Compound; Space group; Method; Result
orthorhombic Y3SbTe2; Immm; r2SCAN+rVV10; "ratio of absorption cross-section to particle volume for a small sphere suspended in water at wavelengths of 400 to 700 nm 12 μm²/μm³; ratio of absorption cross-section to particle volume for a small sphere suspended in water at wavelengths of 700 to 1350 nm 23 μm²/μm³"
trigonal Pb3Zr2TiO9; P3m1; r²SCAN; "average atomic basin volume of lead from Bader analysis 20.8 Å3; average atomic basin volume of zirconium from Bader analysis 10.0 Å3; average atomic basin volume of titanium from Bader analysis 7.0 Å3; average atomic basin volume of oxygen from Bader analysis 13.3 Å3"